Simulation summary

Compound, Space group, System, Functional, Remark, Result
monoclinic HfO2, "P21/c, #14", "vacancy-Nb pair (Va_O–Nb_Hf), charge 0, spin 1/2, on the O site with 4 Hf at a mean 2.20 Å, about C1 symmetry, nucleus: Hf with 6 O at 2.03 to 2.24 Å, 3.41 Å from the atom with the most spin", HSE06 hybrid DFT, hardly checked against measurements for such a metal; the isotropic part lacks core polarization, ¹⁷⁷Hf HFC principal value A_ii (lowest in magnitude) -10.2 MHz; ¹⁷⁷Hf HFC principal value A_ii (second largest in magnitude) -12.4 MHz; largest-magnitude principal value of the ¹⁷⁷Hf hyperfine tensor -13.0 MHz
corundum (Al2O3), -, "vacancy-Ga pair (Va_O–Ga_Al), total spin moment of 0 μB in the 0 charge state and 1 μB in the -1 charge state", HISS, "such barriers missed their lab check, and real ones can be far lower", "classical electron trapping barrier from configuration-coordinate potential energy curves, defect charge 0 before capture 0.00 eV; ΔE_b for e⁻ capture (Marcus), initial charge state 0 0.00 eV"
Mn substitution for Ru at the coincidence-lattice interface between RuAl(110) and O-terminated α-quartz SiO2(0001), -, "A = 1.26 nm² per solute, coincidence lattice of 10:6 surface meshes, azimuthal rotation 0°, SiO2 strained by 1.1% and -1%", GGA-PBEsol, "the same calculation in r2SCAN missed its lab check; an idealized interface, with no sites tried inside the SiO2; the partner has distorted; the interface was relaxed in a higher electronic state; the conductor would break within itself first; the fracture surfaces are metastable; the bare oxygen-rich face may have a lower form", "effect of solute on work of separation, per solute atom, Rice-Wang (positive = cohesion-enhancing, negative = embrittling), RuAl-side fracture surface carrying the solute 0.55 eV"
"HfO2 (orthorhombic, Pca21, polar) with 6.25% of the anions replaced by S", -, "Hf32O60S4 supercell, cell shape and volume relaxed to zero stress", GGA-PBEsol, not checked against measurements, B_VRH 204 GPa; G_H 90 GPa